Calculated properties

rutile NbO2 (P42/mnm); r2SCAN+rVV10, from the Fermi surface; average plasma frequency ωp 4.63 eV
BiAlSe2 (R-3m); r2SCAN+rVV10, from the Fermi surface; average plasma frequency ωp 4.59 eV
NaBa2SrTi2Ta2O12 (R-3m); r2SCAN, from the Fermi surface; average plasma frequency ωp 1.74 eV
TaRe3C2 (P-6m2); r2SCAN, from the Fermi surface; average plasma frequency ωp 3.80 eV
TaMoN2 (P-6m2); r2SCAN, from the Fermi surface; average plasma frequency ωp 5.32 eV
KPbO3 (Pm-3m); r2SCAN+rVV10, from the Fermi surface; average plasma frequency ωp 2.74 eV
Cu5Zn3Al3 (P3m1); r2SCAN, from the Fermi surface; average plasma frequency ωp 6.89 eV
Pt2Au4Ga (Cmmm); r2SCAN, from the Fermi surface; average plasma frequency ωp 3.87 eV
Li2In3Sn3 (I-4m2); r2SCAN, from the Fermi surface; average plasma frequency ωp 3.67 eV
Li5RhIr4 (P-6m2); r2SCAN+rVV10, from the Fermi surface; average plasma frequency ωp 7.17 eV
CuAlSi (P63/mmc); r2SCAN, from the Fermi surface; average plasma frequency ωp 9.76 eV
Sr2Ni5Ge3 (R-3m); r2SCAN, from the Fermi surface; average plasma frequency ωp 4.81 eV
Y3N2Cl (P63/mmc); r2SCAN, from the Fermi surface; average plasma frequency ωp 2.92 eV
rock salt WC; r2SCAN, from the Fermi surface; average plasma frequency ωp 9.63 eV
AgBi3 (Imm2); r2SCAN+rVV10, from the Fermi surface; average plasma frequency ωp 5.93 eV
Ta2WB2 (P4/mbm); r2SCAN, from the Fermi surface; average plasma frequency ωp 3.27 eV
Ta3NbC4 (Pm-3m); r2SCAN, from the Fermi surface; average plasma frequency ωp 7.94 eV
YMg2 (I4/mmm); r2SCAN, from the Fermi surface; average plasma frequency ωp 4.85 eV
HfTaC2 (I41/amd); r2SCAN, from the Fermi surface; average plasma frequency ωp 6.07 eV
Sc2Zr (Cmcm); r2SCAN, from the Fermi surface; average plasma frequency ωp 2.81 eV
TlIn3F6 (P4/mmm); r2SCAN+rVV10, from the Fermi surface; average plasma frequency ωp 2.26 eV
HfW3 (Immm); r2SCAN, from the Fermi surface; average plasma frequency ωp 5.71 eV
Hf3TaN4 (Pm-3m); r2SCAN, from the Fermi surface; average plasma frequency ωp 9.08 eV
Nb3SiO6F6 (Im-3m); r2SCAN, from the Fermi surface; average plasma frequency ωp 2.69 eV
Au2In4Bi (R-3m); r2SCAN, from the Fermi surface; average plasma frequency ωp 6.35 eV
NaCoAs (P4/nmm); r2SCAN, from the Fermi surface; average plasma frequency ωp 2.77 eV